Calculated properties

| compound | symmetry | case | method | remark | E_vac − EF [eV] |
|---|---|---|---|---|---|
| Ga6Ir4Y | I-42m, tetragonal | (001)-oriented surface, film thickness 4.6 Å | r²SCAN | - | 4.89 |
| Ga6AuRu5 | Immm, orthorhombic | (001)-oriented surface, film thickness 12.7 Å | HSE | doubtful | 4.73 |
| Zn2Ag2MgSr | P-3m1, trigonal | (10-10)-oriented surface, film thickness 11.7 Å | GGA-PBEsol | - | 4.02 |
| VNb2TaC2 | P3m1, trigonal | (11-20)-oriented surface, film thickness 9.2 Å | GGA-PBEsol | - | 3.50 |
| NiHfSc | Pnma, orthorhombic | (001)-oriented surface, film thickness 7.6 Å | GGA-PBEsol | - | 3.13 |
| Ga2PdRu | - | (110)-cut slab, t ≈ 9 Å, outermost Ga atoms replaced with Sn | rev-vdW-DF2 | - | 4.41 |
| Al4Rh3 | R-3m, rhombohedral | (10-11)-oriented surface, film thickness 10.7 Å | GGA-PBEsol | - | 4.21 |
| Pd2AsSe | P21/c | (001) surface, 11.4 Å film | r²SCAN | - | 5.05 |
| InPtMg | - | (110)-cut slab, t ≈ 11 Å, outermost In atoms replaced with Ga | HSE | - | 3.82 |
| Y3Pt2Ni | P21/m | (100) surface, 10.9 Å film | GGA-PBEsol | - | 3.10 |
| CoVGe | Pnma, orthorhombic | (100)-oriented surface, film thickness 6.0 Å | r²SCAN | - | 3.54 |
| NbIr8 | I4/mmm | (110) surface, 5.8 Å film | r2SCAN+SOC | - | 5.16 |
| IrRu3Hf4 | I4/mmm, tetragonal | (100)-oriented surface, film thickness 4.6 Å | GGA-PBEsol | - | 4.14 |
| NbSe5 | Cmcm | sheet, 2 layers | BEEF-vdW | doubtful | 4.54 |
| Mo2Ti2NbS10 | Cm, monoclinic | ultrathin sheet, number of layers: 1 | rVV10 | - | 6.18 |
| Rh5Ti | Cmmm, orthorhombic | (100)-oriented surface, film thickness 3.8 Å | vdW-DF3-opt1 | - | 5.01 |
| Y4RuCu3 | - | (110) film, about 7 Å thick, with Zn for the outermost Cu | GGA-PBEsol | - | 3.63 |
| Sc2CoGa | - | (110) film, about 9 Å thick | HSE | not the ground state; doubtful | 3.74 |
| CaMg4Pd2 | P42/mnm | (001) surface, 6.6 Å film | r2SCAN+rVV10 | - | 3.72 |
| Fe3As | P63/mmc | (10-10) surface, 13.0 Å film | HSE | doubtful | 4.52 |
| mu-Ni7Nb6 | - | (10-11)-oriented surface, film thickness 12.4 Å | HSE | - | 4.11 |
| Sn3TaS2Se6 | P2/m, monoclinic | ultrathin sheet, 2L | LDA | doubtful | 5.64 |
| cobalt diselenide | - | (100)-cut slab, approximately 9 Å thick | HSE | - | 5.38 |
| Y3PSe2 | - | (10-10)-cut slab, ~14 Å thick ({211} of the parent cubic lattice), outermost Y replaced by In | MS-B86bl | - | 3.97 |